DFT results

r²SCAN gives a (11-20)-oriented film of Ca2Mg2Cu (film thickness ~8 Å, plane indexed on the ordered lattice, Ba replacing the outermost Ca atoms) (remark: doubtful) a density of states within about 0.2 eV of the Fermi level of 0.777 states/eV per atom.

PBEsol gives the (11-20) surface of Al5P2As2Sb [R3m] (4.0 Å film) an electron affinity of 3.80 eV.

MACE-MPA-0 (machine-learned potential) predicts that cubic Hf3SnO8 [#215] has a bulk modulus of 224 GPa.

r²SCAN gives N substituting for C (6-fold site) in Cr3C2 [Cmcm] (1 in 12) a density of states within about 0.4 eV of the Fermi level of 0.740 states/eV per atom.

MACE-MPA-0 (machine-learned potential) gives an arsenic-for-tellurium substitution (site 2 of 2) in monoclinic Ag2ZnSnSTe3 [#8] (1 in every 12 substituted) a substitution energy of 0.65 eV.

PBEsol gives a neutral Co-on-Ge antisite (next to 3 Co, 2 Ge and 6 Pd) in PdCoGe [P-62m] (27-atom cell) (remark: not the ground state) a density of states within about 0.4 eV of the Fermi level of 1.082 states/eV per atom, a spin polarisation near the Fermi level of -55.10 %, a net spin moment of the cell of 11.87 μB and a largest spin moment on one atom of 1.839 μB.

HSE06 predicts that the (001) face of monoclinic TiWO3 [#12] (d_slab = 13.3 Å) has a work function of 2.83 eV.

r²SCAN+D3(BJ)-ATM predicts that an yttrium-for-scandium substitution in monoclinic ScCu2O4 [#15] (1 in every 4 substituted) (remark: doubtful: the cells may differ in a second way, such as a distortion that only some of them made, so their differences needn't come from the stated change) has a density of states within about 0.4 eV of the Fermi level of 0.190 states/eV per atom.

PBEsol gives the (100) face of tetragonal BaZnGe3 [#107] (d_slab = 9.4 Å) (remark: doubtful) a density of states within about 0.2 eV of the Fermi level of 0.417 states/eV per atom.

optB88-vdW predicts that a 2D slab of tetragonal FeMoO4Cl [#129] (1 monolayer) (remark: not the ground state) has an ionization energy of 7.73 eV.

r²SCAN gives a neutral scandium vacancy (15-fold site) in orthorhombic Sc3IrO [#63] (30-atom simulation cell) a largest shift of a host atom of 0.239 Å.

r²SCAN+SOC gives a neutral gallium vacancy in trigonal Sr3TaGa2O9 [#164] (30-atom simulation cell) a density of states within about 0.4 eV of the Fermi level of 0.719 states/eV per atom.